Computed values

Compound & Space group & System & Functional & Remark & Result \\
\hline
calcium oxide & Fm$\bar{3}$m, no. 225 & in tension along [110], other stresses relaxed & r²SCAN & past the first instability in r2SCAN & frequency of the softest non-translational phonon mode in a small supercell under 17.5% tensile strain (negative values denote imaginary modes) -3.16 THz; frequency of the softest non-translational phonon mode in a small supercell under 20% tensile strain (negative values denote imaginary modes) -4.40 THz; frequency of the softest non-translational phonon mode in a small supercell under 22.5% tensile strain (negative values denote imaginary modes) -5.29 THz \\
rhodium & Fm$\bar{3}$m, no. 225 & in shear on (001) along [110], other stresses relaxed & r²SCAN & - & lowest vibrational frequency of a small supercell strained 10.5% in shear (rigid translations removed, imaginary shown as negative) 1.43 THz \\
tantalum trialuminide & I4/mmm, no. 139 & D022 structure, under a constant hydrostatic pressure of 8 GPa, in tension along [001], other stresses relaxed, stress and strain counted from the hydrostatic state & r²SCAN & - & frequency of the softest non-translational phonon mode in a small supercell under 15% tensile strain (negative values denote imaginary modes) 1.43 THz \\
cobalt monosilicide & P2$_1$3, no. 198 & B20 structure, in tension along [100], other stresses relaxed & r²SCAN & - & frequency of the softest non-translational phonon mode in a small supercell under 20% tensile strain (negative values denote imaginary modes) 3.29 THz \\
ZnTe & F-43m & in tension along [100], other stresses relaxed & r²SCAN & past the first instability in r2SCAN & frequency of the softest non-translational phonon mode in a small supercell under 30% tensile strain (negative values denote imaginary modes) -1.42 THz; frequency of the softest non-translational phonon mode in a small supercell under 32.5% tensile strain (negative values denote imaginary modes) -2.22 THz; frequency of the softest non-translational phonon mode in a small supercell under 37.5% tensile strain (negative values denote imaginary modes) -3.31 THz \\
indium arsenide & F$\bar{4}$3m, no. 216 & under a constant hydrostatic pressure of 8 GPa, in shear on (111) along [11-2], other stresses relaxed, stress and strain counted from the hydrostatic state & r²SCAN & - & lowest vibrational frequency of a small supercell strained 21% in shear (rigid translations removed, imaginary shown as negative) 0.73 THz \\